* orthorhombic AlInN2 (Pmc2_1): vdW-DF-cx calculated smallest valence-to-conduction band gap at the same k-point 1.360 eV; vs experiment: Al0.5In0.5N (alloy, wurtzite, P63mc): optical gap = 2.56 eV (film, sputtered on sapphire, degenerate n-type 10^20-10^21 cm-3, Burstein-Moss shifted)
* rhombohedral ZrOHI (R-3m): r2SCAN+D3(BJ) lowest Γ-point phonon frequency excluding acoustic modes (imaginary reported as negative) 56.09 cm⁻¹
* SnS (Cmc21), -4.5% biaxial strain in the (001) plane: LDA (VWN) calculated smallest valence-to-conduction band gap at the same k-point 1.182 eV; vs experiment: unstrained SnS (orthorhombic, Pnma): smallest direct gap = 1.3 eV (approximate)
* CuCdAlS3 (Cm), -1% biaxial strain in the (001) plane: DSH calculated energy gap 2.65 eV
* tetragonal Cu4Zr6TiSc (I4mm), +1.2% (001) biaxial strain: PBEsol average volume per atom 18.3 Å³/atom
* FrCsAgGaF6 (F-43m): HSE06 (remark: doubtful: it includes the strain energy of another functional's geometry) energy relative to the composition-weighted average of Fr2AgGaF6 and Cs2AgGaF6 in their Fm-3m forms 0.710 meV per atom
* Hf2ZrTi3N6 (C2/m): TM average volume per atom 10.6 Å³/atom
* orthorhombic RbKGeAs2 (Ima2): rSCAN (remark: doubtful: it includes the strain energy of another functional's geometry) E_f -0.50 eV/atom